{"compound": "fluorine-passivated Si(100)-2×1 surface with one fluorine atom on each dimer atom", "system": "etch step (*Si)2SiF2 + Cl2(g) → (*Si)SiClF2 + *SiCl (Cl2 breaking the Si-Si back bond; once the site has reacted with 1 F2), 1.18 nm² supercell", "method": "HSE06-D3(BJ)//r2SCAN+rVV10", "remark": "r2SCAN+rVV10 missed its lab check on barriers; a lower path may exist; for an etchant aimed at that atom, though a free one may go elsewhere", "forward barrier from the adsorbed state [eV]": 0.87, "ΔE_TS vs. isolated reactants [eV]": 0.65, "overall E_a (max. rise from any state to a later state) [eV]": 0.87}
{"compound": "α-cristobalite SiO2(101) slab with 4.9 single Si–OH groups per square nanometer of surface", "system": "reaction Ga-O-H* + SiH(NMe2)3 → Ga-O-SiH(NMe2)2* + HNMe2 (next cycle's ligand exchange; following O-H* + GaMe3 → O-GaMe2* + CH4 and then O-GaMe2* + H2O → O-GaMe(OH)* + CH4 and then O-GaMe(OH)* + H2O → O-Ga(OH)2* + CH4; the grafted Ga is bonded to one O and one OH of the surface), 1.63 nm² surface cell", "method": "HSE06-D3(BJ)//r2SCAN+rVV10", "remark": "r2SCAN+rVV10 missed its lab check on barriers; a barrierless path may exist; a higher saddle may lie on the way; a lower path may exist; the starting surface has a lower form", "forward barrier from the adsorbed state [eV]": 0.94, "ΔE_TS (vs. separated reactants) [eV]": -0.35}
{"compound": "clean Ge(111)-2×2 with adatoms", "system": "reaction Ga(C2H5)3(g) → Ga(C2H5)2* + C2H5* (dissociative adsorption; Ga(C2H5)2 goes to the Ge rest atom and C2H5 to the Ge adatom) at an adatom and the nearest rest atom (bare Ge and bare Ge), 1.66 nm² cell", "method": "RPBE//r2SCAN+rVV10", "remark": "r2SCAN+rVV10 missed its lab check on barriers", "E_a (relative to the adsorbed state) [eV]": 0.36, "energy of the transition state above the separated reactants [eV]": 0.57, "backward reaction barrier [eV]": 1.07, "energetic span of the reaction path (largest rise from any state to a later one) [eV]": 0.57}
{"compound": "β-Si3N4(0001) with 6.0 NH2 and 6.0 NH per nm²", "system": "reaction N-Ti(NMe2)3* + N2H4 → N-Ti(NMe2)2(NHNH2)* + HNMe2 (co-reactant's ligand exchange; following N-H* + Ti(NMe2)4 → N-Ti(NMe2)3* + HNMe2; the grafted Ti is bonded to one NH of the surface), 1.50 nm² cell", "method": "HSE06-D3(BJ)//r2SCAN+rVV10 with a CCSD(T) cluster correction", "remark": "r2SCAN+rVV10 missed its lab check on barriers", "forward barrier from the adsorbed state [eV]": 1.12, "ΔE_TS (vs. separated reactants) [eV]": 0.45, "reverse activation energy relative to the adsorbed products [eV]": 0.42, "effective barrier with desorption included (largest climb from any state to a later one along the reaction path) [eV]": 1.12}
{"compound": "α-Al2O3(0001), hydroxylated, 15.3 bridging OH groups/nm²", "system": "reaction Cr(CO)6 → Cr(CO)5* + CO (neutral ligand's displacement), surface cell area 1.37 nm²", "method": "r2SCAN+rVV10", "remark": "not checked against measurements; the saddle may be that of another motion", "E_a (relative to the adsorbed state) [eV]": 1.65, "energy of the transition state above the separated reactants [eV]": 1.20, "reverse activation energy from the adsorbed products [eV]": 0.89, "overall reaction barrier, maximum energy rise from any state to a subsequent state, including product desorption [eV]": 1.65}